Ba$_{2}$MnTaO$_{6}$ [I4/mmm] by r2SCAN+U -> D$_{calc}$ 7.48 g cm⁻³, signed distance to the hull of all other phases (positive above) 2 meV atom⁻¹
LaFeN$_{2}$ [I-42d] by r2SCAN meta-GGA -> D$_{calc}$ 6.46 g cm⁻³, cohesive energy of the solid 5.31 eV atom⁻¹
AlMo$_{4}$N$_{5}$ [R3m] by r2SCAN meta-GGA -> D$_{calc}$ 7.87 g cm⁻³, signed distance to the hull of all other phases (positive above) 175 meV atom⁻¹, cohesive energy of the solid 5.59 eV atom⁻¹, electronic density of states at the Fermi level N(E$_{F}$) 0.32 per eV per atom
Ag2BiIO6 [C2/m] by r2SCAN+rVV10 -> D$_{calc}$ 8.05 g cm⁻³, signed distance to the hull of all other phases (positive above) 29 meV atom⁻¹, cohesive energy of the solid 3.32 eV atom⁻¹